DFT results

We ran r2SCAN+U on TaCrLu2O7 [Imma] and found that its total magnetic moment per atom is 0.0 Bohr magnetons per atom.
We ran DFT-r2SCAN on VCuLi2S4 [P222] and found that its total magnetic moment per atom is 0.0 Bohr magnetons per atom.
We ran DFT-r2SCAN on Cu12OTe8 [F-43m] and found that its total magnetic moment per atom is 0.1 Bohr magnetons per atom.
We ran DFT-r2SCAN on Hf4Cr3Ag2Si3O24 [P1] and found that its total magnetic moment per atom is 0.0 Bohr magnetons per atom.
We ran DFT-r2SCAN on NbHf3N4 [Pm-3m] and found that its total magnetic moment per atom is 0.0 Bohr magnetons per atom.
When ScTl2Li2CsF8 [P-3m1] is calculated with DFT-r2SCAN, the total magnetic moment per atom is 0.0 Bohr magnetons per atom.
We ran DFT-r2SCAN on ZnSrOTe [P3m1] and found that its total magnetic moment per atom is 0.0 Bohr magnetons per atom.
When Cd3Li2SiTe3S3 [P1] is calculated with DFT-r2SCAN, the total magnetic moment per atom is 0.0 Bohr magnetons per atom.
We ran DFT-r2SCAN on HgSr2 [Pnma] (remark: the magnetic order is undecided) and found that its total magnetic moment per atom is 0.1 Bohr magnetons per atom.
We ran r2SCAN+rVV10 on La4Mg2P3S2 [P-3m1] and found that its total magnetic moment per atom is 0.0 Bohr magnetons per atom.
When MoO2Cl2 [Fmm2] is calculated with r2SCAN+rVV10, the total magnetic moment per atom is 0.0 Bohr magnetons per atom.
We ran DFT-r2SCAN on Fe5Co3 [Im-3m] and found that its total magnetic moment per atom is 2.4 Bohr magnetons per atom.
When MoWTe2Se2 [P-6m2] is calculated with rev-vdW-DF2, the total magnetic moment per atom is 0.0 Bohr magnetons per atom.
We ran DFT-r2SCAN on Hf2RbCs3O6 [Ama2] and found that its total magnetic moment per atom is 0.0 Bohr magnetons per atom.
When FeMoN2 [P63/mmc] is calculated with DFT-r2SCAN, the total magnetic moment per atom is 0.0 Bohr magnetons per atom.
When Be5NiTe6 [P42/mmc] is calculated with DFT-r2SCAN, the total magnetic moment per atom is 0.0 Bohr magnetons per atom.
When trirutile MgSb2O6 is calculated with DFT-HSE06, the total magnetic moment per atom is 0.0 Bohr magnetons per atom.
When SnBi3Sr2Ba2O12 [R3] is calculated with r2SCAN+rVV10, the total magnetic moment per atom is 0.0 Bohr magnetons per atom.
We ran optB86b-vdW on 1T-GeS2 and found that its total magnetic moment per atom is 0.0 Bohr magnetons per atom.
We ran r2SCAN+rVV10 on Sn3TeSe2 [Pnma] and found that its total magnetic moment per atom is 0.0 Bohr magnetons per atom.
When Bi2PTe3IBr2 [Cm] is calculated with rev-vdW-DF2, the total magnetic moment per atom is 0.0 Bohr magnetons per atom.
When In3GeO6 [Ia-3] is calculated with r2SCAN+rVV10, the total magnetic moment per atom is 0.0 Bohr magnetons per atom.
When Mg2CdZnSe4 [I-42m] is calculated with r2SCAN+rVV10, the total magnetic moment per atom is 0.0 Bohr magnetons per atom.
When NbTeI [P31m] is calculated with r2SCAN+rVV10, the total magnetic moment per atom is 0.0 Bohr magnetons per atom.